Calculated properties

Crystal & System & Method & Remark & Enthalpy at 298 K relative to the separated reactants [kJ/mol] \\
\hline
the reactant complex of the gas-phase oxidative addition Ir(EtCp) + Cl2 → Ir(EtCp)Cl2 & triplet & r²SCAN-D4//ωB97X-D3(BJ) & not checked against measurements; strong spin-orbit coupling is left out & -23.7 \\
reactant complex of the gas-phase reaction Ru(cyclo[CHCHCHCHN])(EtCp) + Si(OH)3(Si(OH)3) → Ru(cyclo[CHCHCHCHN])(Si(OH)3) + Si(OH)3(cyclo[C(CH2CH3)CHCHCHCH]) & singlet; second reactant: a molecular model of an oxygen vacancy, which is an Si-Si bond; surface modeled: silica & ωB97M-V//ωB97X-D3(BJ) & not checked against measurements & -53.4 \\
reactant complex of the gas-phase ligand exchange Mo(CH2CHCH2)Cp(CO)2 + Al(CH3)3 → Mo(CH3)Cp(CO)2 + Al(CH2CHCH2)(CH3)2 & singlet spin state & PW6B95-D3(BJ)//ωB97X-D3(BJ) & not checked against measurements & -26.9 \\
an intermediate of the gas-phase ligand exchange YCp3 + AlCl3 → YCp2Cl + AlCpCl2 & singlet, with both the old and the new bonds & ωB97M-V//ωB97X-D3(BJ) & not checked against measurements & -126.5 \\
product complex for the gas-phase ligand-exchange reaction Hf(CH$_{3}$)Cl$_{3}$ + Al(CH$_{3}$)$_{3}$ → Hf(CH$_{3}$)$_{2}$Cl$_{2}$ + Al(CH$_{3}$)$_{2}$Cl & singlet spin state & r²SCAN-D4//ωB97X-D3(BJ) & not checked against measurements & -65.5 \\
reactant complex of the gas-phase oxidative addition Ru(tmm)(CO)2 + Cl2 → Ru(tmm)Cl2(CO)2 & singlet; tmm: trimethylenemethane & ωB97M-V//ωB97X-D3(BJ) & not checked against measurements & -67.4 \\
reactant complex of the gas-phase protolysis Ir(EtCp)(CO)2 + HCl → IrCl(CO)2 + EtCpH & singlet; EtCpH: 1-ethylcyclopentadiene & ωB97M-V//ωB97X-D3(BJ) & not checked against measurements & -27.6 \\
intermediate of the gas-phase reaction Hf(MeCp)2(CH3)2 + HOSiH2OSiH2OH → Hf(OSiH2OSiH2OH)(MeCp)2(CH3) + CH4 & singlet, whose only reacting bonds are the old H-O and the new H-C; path: direct proton transfer from the second OH; second reactant: a molecular model of a pair of neighbouring silanols; surface modeled: silica & ωB97M-V//ωB97X-D3(BJ) & not checked against measurements & -209.3 \\
the product complex of the gas-phase protolysis Nb(CH3O)5 + HI → Nb(CH3O)4I + CH3OH & singlet & PBE0-D3(BJ)//ωB97X-D3(BJ) & not checked against measurements & -100.5 \\
reactant complex of the gas-phase abstraction Cu(iPr-amd) + O → Cu(CH3CH(CH2)NC(CH3)NCH(CH3)CH3) + OH & triplet; iPr-amd: N,N'-diisopropylacetamidinate & r²SCAN-D4//ωB97X-D3(BJ) & not checked against measurements & -326.1 \\
product complex of the gas-phase ligand exchange ReCl5 + SiH3N(CH3)2 → Re(N(CH3)2)Cl4 + SiH3Cl & triplet multiplicity & r²SCAN-D4//ωB97X-D3(BJ) & not checked against measurements; strong spin-orbit coupling is left out & -115.2 \\
initial complex formed between Rh(NH$_{2}$)Cl$_{2}$ and NH$_{3}$ in the gas phase before protolytic cleavage to Rh(NH$_{2}$)$_{2}$Cl and HCl & triplet multiplicity & ωB97M-V//ωB97X-D3(BJ) & not checked against measurements & -157.4 \\
reactant complex of the gas-phase oxidative addition Ru(PhEt) + HBr → RuH(PhEt)Br & triplet; PhEt: ethylbenzene & PW6B95-D3(BJ)//ωB97X-D3(BJ) (ωB97X-V for some structures) & not checked against measurements & -54.4 \\
the reactant complex of the gas-phase ligand exchange MoH2Cl2 + SiH4 → MoH3Cl + SiH3Cl & triplet & PW6B95-D3(BJ)//ωB97X-D3(BJ) & not checked against measurements & -31.0 \\
an intermediate of the gas-phase ligand exchange Cu(P(CH3)3)(acac) + Al(CH3)3 → Cu(P(CH3)3)(CH3) + Al(acac)(CH3)2 & singlet, with both the old and the new bonds, off the path; acac: acetylacetonate & ωB97M-V//ωB97X-D3(BJ) & not checked against measurements & -121.2 \\
reactant complex (RC) for the insertion reaction MoO$_{2}$Cl$_{2}$ + GeH$_{2}$ → MoO$_{2}$(GeH$_{2}$Cl)Cl in the gas phase & singlet spin state & r²SCAN-D4//ωB97X-D3(BJ) & not checked against measurements & -102.7 \\
the reactant complex of the gas-phase oxidative addition Rh(C2H4)Cp + HBr → RhH(C2H4)CpBr & singlet & PBE0-D3(BJ)//ωB97X-D3(BJ) & not checked against measurements & -58.6 \\
an intermediate of the gas-phase ligand exchange HfI4 + BCl3 → HfClI3 + BCl2I & singlet, with both the old and the new bonds & ωB97M-V//ωB97X-D3(BJ) & not checked against measurements & -0.1 \\
product complex of the gas-phase abstraction Ru(cod)(CO)3 + NH2 → Ru(cyclo[CH2CH2CHCHCH2CHCHCH])(CO)3 + NH3 & doublet; cod: 1,5-cyclooctadiene & ωB97M-V//ωB97X-D3(BJ) & not checked against measurements & -107.8 \\
reactant complex of the gas-phase ligand exchange Pt(MeCp)(CH3)3 + Al(C2H5)3 → Pt(C2H5)(MeCp)(CH3)2 + Al(C2H5)2(CH3) & singlet spin state & PW6B95-D3(BJ)//ωB97X-D3(BJ) & not checked against measurements & -28.9 \\
reactant complex of the gas-phase protolysis YCp3 + CH3OH → Y(CH3O)Cp2 + CpH & singlet spin state & PW6B95-D3(BJ)//ωB97X-D3(BJ) & not checked against measurements & -61.9 \\
the reactant complex of the gas-phase protolysis AlH(CH3)2 + CH3C(O)OH → AlH(CH3C(O)O)(CH3) + CH4 & singlet & ωB97M-V//ωB97X-D3(BJ) & not checked against measurements & -92.0 \\
pre-reaction complex of the gas-phase protolysis HfCl$_{4}$ + CH$_{3}$CH(CH$_{3}$)OH → Hf(CH$_{3}$CH(CH$_{3}$)O)Cl$_{3}$ + HCl & singlet spin state & ωB97M-V//ωB97X-D3(BJ) & not checked against measurements & -93.3 \\
reactant complex of the gas-phase protolysis WH2Cp2 + CH3CH2OH → WH(CH3CH2O)Cp2 + H2 & singlet spin state & ωB97M-V//ωB97X-D3(BJ) & not checked against measurements & -31.4 \\